With HSE06 at r2SCAN's lattice, we obtain for the B<sub>Si</sub>–Li<sub>i</sub> pair in quartz (silicon dioxide) [P3<sub>2</sub>21, #154] (charge 0, C1 but nearly C2 symmetry, local vibrational mode: the 3rd highest of 4, in a phonon gap) (remark: its lab check passed, but had no case like this) a harmonic wavenumber of 953 cm-1. Calculations on MgClI⁻(g) → MgCl⁻(g) + I(g) with ωB97M-V//ωB97X-D3(BJ) (remark: not checked against measurements) yield a dissociation energy at 0 K of 2.85 eV. Calculations on the reaction Co(iPr-dad)* → Co* + iPr-dad* on Si-terminated CoSi2(111) (iPr-dad: 1,4-diisopropyl-1,4-diazabutadiene) with RPBE//rev-vdW-DF2 (remark: this method puts whole depositions too far uphill) yield a reaction energy (each species adsorbed separately) of 0.28 eV. With LAK on r2SCAN geometries, we obtain for a Zn atom (bonded to 4 O; 2.54 Å from the defect) at interstitial H (charge -1; as a hydroxyl; nearest metals Zn at 2.5 Å, Zn at 2.5 Å, Zn at 2.7 Å, Zn at 3.2 Å and Zn at 3.6 Å) in underdense amorphous InGaZnO<sub>4</sub> of density 5.53 g/cm³ (remark: such values missed their lab check; a learned potential made the glass; it may ionize in a larger cell; metals trap two of the electrons, and in HSE06 such forms are almost never as stable as charge +1; includes a lasting rearrangement of the glass) a quadrupole coupling C_Q of ⁶⁷Zn of 22.9 MHz. With ωB97M-V/SMD//B3LYP-D4, we obtain for the second intermediate in the aqueous cleavage of the Si-O bond of Si(OSiH3)2(OH)-OSiH3 (a cluster model of SiO2) by NH2O⁻ (3 further explicit waters, etchant at 1 mol/L, associative path; at this point: adduct) a Si-O Wiberg bond order (bond to the leaving group) of 0.51, an intrinsic atomic orbital charge on the central Si of 1.77 e and an intrinsic atomic orbital charge on the leaving O of -1.02 e. With r2SCAN on HSE06 geometries, we obtain for Va<sub>Ti</sub> in rutile (titania) (charge -3, spin 1/2, about C1 symmetry, nucleus: Ti with 6 O at 1.75 to 2.14 Å, 1.98 Å from the atom with the most spin) (remark: this charge is never the stable one) a net spin on the atom (in its Voronoi cell) of -0.029 electrons. With PBEsol ΔSCF on r2SCAN+rVV10 geometries, we obtain for a C atom (bonded to 2 H, C and Zn, and to Mo of the surface) of intact adsorbed ZnEt2 on clean Mo(110) (0.89 nm⁻² coverage) (remark: not checked against measurements; at best metastable, as a reacted form is lower) a core-level C 1s binding-energy shift (relative to C bonded to 2 H, C and Zn in gaseous ZnEt2, after adding the adsorbate-free surface's work function) of -0.97 eV. With RPBE//r2SCAN+rVV10, we obtain for the reaction Zn* + 2 F* + CF3COOH(g) → Zn vacancy + ZnF(CF3COO)(g) + HF(g) at a top Zn atom (originally bonded to 4 F and 1 O) on fluorinated ZnO(10-10) in the wurtzite structure, 11.9×10¹⁴ F/cm² (A = 1.34 nm² per surface cell) (remark: r2SCAN+rVV10 missed its lab check on which materials etch; the surface is metastable, as it has a lower form) an overall reaction energy per atom removed of 1.42 eV. Calculations on hcp Ru(10-10) with a F coverage of 7.6 atoms/nm², randomly deposited and annealed (mean of 2 samples, cut with its top layer 0.78 Å above the next, 92 Å² surface cell) with PBEsol + Boltzmann transport (remark: the same calculation in r2SCAN missed its lab check) yield a diffuseness 1 - p of electron scattering (share of drift momentum lost, 0 if specular) of 0.805, an added resistivity times thickness per surface of a thick film (averaged over current directions) of 5.46 μΩ cm nm, an added resistivity times thickness per surface of a thick film (current along [1-210]) of 7.26 μΩ cm nm and an added resistivity times thickness per surface of a thick film (current along [0001]) of 3.67 μΩ cm nm. Calculations on NHNH adsorbed on Ir(211) with r2SCAN+rVV10//rev-vdW-DF2 (remark: the same calculation in rev-vdW-DF2 missed its lab check on binding energies) yield a harmonic free energy of adsorption at 10 Pa (200 °C) of -1.99 eV, a harmonic free energy of adsorption at 10 Pa (300 °C) of -1.73 eV and a harmonic free energy of adsorption at 10 Pa (400 °C) of -1.48 eV. Calculations on randomly distributed O interstitials in NiSi (nickel monosilicide) [Pnma, #62] (12.0 for every 100 atomic sites of the perfect crystal) with PBEsol (remark: a cell changed shape, which a film might not allow; not fully relaxed) yield a density of 5.76 g/cm³ and a volume change from the perfect crystal with as many sites (uncertain by 0.5 points or more) of 10.4 %. With transition-state theory with Eckart tunneling on PBE0-D3(BJ)//ωB97X-D3(BJ), we obtain for the metathesis reaction Rh(CH<sub>2</sub>CHCH<sub>2</sub>)<sub>3</sub> + AlH(CH<sub>3</sub>)<sub>2</sub> → RhH(CH<sub>2</sub>CHCH<sub>2</sub>)<sub>2</sub> + Al(CH<sub>2</sub>CHCH<sub>2</sub>)(CH<sub>3</sub>)<sub>2</sub> in the gas phase (remark: not checked against measurements) a log10 of the rate constant in cm³ molecule⁻¹ s⁻¹ (100 °C, high-pressure limit) of -17.3, a log10 of the rate constant in cm³ molecule⁻¹ s⁻¹ (200 °C, high-pressure limit) of -17.0, a log10 of the rate constant in cm³ molecule⁻¹ s⁻¹ (300 °C, high-pressure limit) of -16.7 and a log10 of the rate constant in cm³ molecule⁻¹ s⁻¹ (400 °C, high-pressure limit) of -16.5. Calculations on Br<sub>Se</sub> in wurtzite cadmium selenide [P6<sub>3</sub>mc, #186] (at the chemical-potential limit giving the lowest formation energy, Δμ(Br) = -1.57 eV, Δμ(Se) = -1.45 eV (elemental references)) with r2SCAN+rVV10 with HSE06 band edges + a hydrogenic model with r2SCAN's band mass (remark: not checked against measurements) yield a formation energy with Fermi level at valence band top (charge 0) of 0.51 eV. With ωB97X-D3(BJ), we obtain for the gas-phase protolysis Ir(EtCp)(cod) + CH3OH → Ir(CH3O)(cod) + EtCpH (EtCpH: 1-ethylcyclopentadiene, cod: 1,5-cyclooctadiene) a Ir-C distance (reacting bond in the first reactant) of 2.21 Å, a Ir-C Mayer bond order (reacting bond in the first reactant) of 1.95, a Hirshfeld charge on the Ir in the first reactant of 0.19 e, a H-O distance (reacting bond in the second reactant) of 0.96 Å and a H-O Mayer bond order (reacting bond in the second reactant) of 0.98. Calculations on the Cl-loss channel forming ScCl⁻ in DEA to gaseous ScCl<sub>2</sub> with ωB97M-V//ωB97X-D3(BJ) (remark: not checked against measurements) yield a thermochemical threshold energy at 0 K of 3.87 eV. Calculations on SiN(CH<sub>3</sub>)<sub>2</sub>* on Si-terminated IrSi(011) (setting with b < a < c) with rev-vdW-DF2 yield a net Bader charge on the adsorbate of 0.28 e, a work function change on adsorption (one adsorbate per 1.57 nm²) of -0.56 eV and a highest harmonic wavenumber of the adsorbate of 3014 cm-1.